the reaction MoF2* + H* → MoF* + HF* on Si-terminated hexagonal MoSi2(10-11) by RPBE//rev-vdW-DF2 (remark: this method puts whole depositions too far uphill) => ΔE of reaction with adsorbates at infinite separation 0.56 eV
(100) surface of copper carrying 1.0 I per nm² on the terrace, etch step *CuI + *I → CuI2(g) (the Cu is an adatom, and takes I from the terrace), 1.01 nm² cell by rev-vdW-DF2//r²SCAN+rVV10 (remark: not checked against measurements) => surface reaction energy before product desorption 0.07 eV
the reaction Si(CH3)3(OH)* → Si(CH3)2(OH)* + CH3* on Ru(0001) by rev-vdW-DF2 (remark: not checked against measurements) => ΔE of reaction with adsorbates at infinite separation -0.86 eV
the reaction Si3H8* → SiH3SiH2* + SiH3* on Si-terminated NbSi2(10-12) by optB88-vdW//rev-vdW-DF2 (remark: not checked against measurements) => ΔE of reaction with adsorbates at infinite separation -0.96 eV
amorphous SiO2 with 4.1 OH per nm², reaction O-H* + Mo(PhEt)2 → O-Mo(PhEt)(PhEt·H)* (Mo(PhEt)2 = bis(ethylbenzene)molybdenum) at a full inhibitor layer of trimethoxy(propyl)silane (bound by Si(nPr)(OMe)3 + H* → SiC5H13O2* + CH4O; 2.8 per nm²), less one molecule per cell,, 1.45 nm² cell by HSE06-D3(BJ)//r²SCAN+rVV10 (remark: not checked against measurements; a spectator ligand has slipped on or left its metal; one patch of a glass that a learned potential made; the slab has a lower form) => reaction energy to the adsorbed products, relative to the separated reactants 0.47 eV
*CH₂CCHC(CH₂)O → *CH₂CCHCCH₂ + *O over Mo(111) by r²SCAN+rVV10//rev-vdW-DF2 (remark: not checked against measurements) => ΔE of reaction with adsorbates at infinite separation -0.54 eV
a-Si₃N₄ with an areal density of 4.3 per nm² for NH₂ and 4.3 per nm² for NH, reaction N-H* + Ru(EtCp)2 → N-Ru(EtCp)* + EtCpH (Ru(EtCp)2 = bis(ethylcyclopentadienyl)ruthenium) at a full inhibitor layer of acetic acid (bound by AcOH + NH2* → C2H3O2* + NH3; 4.3 per nm²), less one molecule per cell,, 1.16 nm² cell by r²SCAN+rVV10 (remark: not checked against measurements; its edge-sharing tetrahedra may be unusually reactive; one patch of a glass that a learned potential made; the separated products may be too high; the slab has a lower form) => E(separated products) − E(separated reactants) 2.63 eV
reaction Ir(Me-amd)* → Ir(CH3NC(CH3)NCH2)* + H* on Ir(111), Me-amd: N,N'-dimethylacetamidinate by RPBE//rev-vdW-DF2 (remark: this method puts whole depositions too far uphill) => ΔE of reaction with adsorbates at infinite separation 0.26 eV